With r²SCAN, we obtain for KTl2F8 (space group C2/m, monoclinic) a density of states effective mass for electrons of 3.7 m₀, a conduction-band effective DOS at 300 K of 1.8e+20 per cm³, a CB1–CB2 separation within the CBM spin channel of 3.21 eV, an energy offset to the CBM of the other spin channel of 1.50 eV, an effective mass of holes of 3.4 m₀ and a valence band DOS mass of 4.7 m₀.

With r2SCAN+rVV10, we obtain for C8H4FNO2 (space group P21/c, monoclinic) a H–N nearest-neighbor distance of 1.03 Å, a C–H nearest-neighbor distance of 1.08 Å, a C–O nearest-neighbor distance of 1.21 Å, a C–F nearest-neighbor distance of 1.34 Å and a smallest carbon–carbon separation d_min of 1.38 Å.

Calculations on Pt7ZnGe2 (space group I4/mmm) with r²SCAN yield an incompressibility of 210 GPa.

With r²SCAN, we obtain for CoNi9Rh2 (space group P4/mmm, tetragonal) a density of states at the Fermi level of 1.01 per eV per atom.

Calculations on Rb6TeO6 (space group R-3) with HSE yield a calculated electronic band gap of 2.81 eV.

Calculations on SrPtSn2 (space group Immm, orthorhombic) with r²SCAN yield an electron occupation of the 5d subshell per platinum atom of 9.1, an occupied Pt 5d band center relative to the Fermi level of -3.48 eV, an electron occupation of the 5s subshell per tin atom of 1.5, an occupied Sn 5s band center relative to the Fermi level of -7.41 eV, an electron occupation of the 5p subshell per tin atom of 3.0 and an occupied Sn 5p band center relative to the Fermi level of -2.76 eV.

Calculations on SrCo(SO4)2 (space group R-3, rhombohedral) with r2SCAN+U yield a G-modulus of 39.7 GPa, a Young's modulus (Y) of 99.6 GPa, a Poisson's ratio of 0.25, a volumetric mass density of 3.99 g cm⁻³, a bulk modulus B of 65.8 GPa and an A^U of 0.43.

Calculations on Cs3CaSn2F9 (space group P-3m1) with r2SCAN shifted to the HSE06 gap yield a long-wavelength refractive index of 1.70, an electronic contribution to the dielectric constant of 2.88, a refractive index at a wavelength of 589 nm of 1.74, a static electronic birefringence of 0.003, a birefringence Δn at 589 nm of 0.004 and an Abbe number (ν_d) of 21.